First-principles data

Cr2Ga (I4/mcm)
functional: r²SCAN
remark: doubtful: it relaxed to a cell whose proportions differ from the given one's by over 8%
589 nm reflectivity: 53.44 %
index of refraction at 589 nm: 4.353
optical constant k at λ = 589 nm: 2.956
index of refraction at 193 nm: 1.759
optical constant k at λ = 193 nm: 2.159

Ba2CuO3 (barium copper oxide) (Immm), ε_biax = +3.6% in the (001) plane
functional: LDA
589 nm reflectivity: 14.14 %
index of refraction at 589 nm: 2.118
optical constant k at λ = 589 nm: 0.382
index of refraction at 193 nm: 2.161
optical constant k at λ = 193 nm: 0.824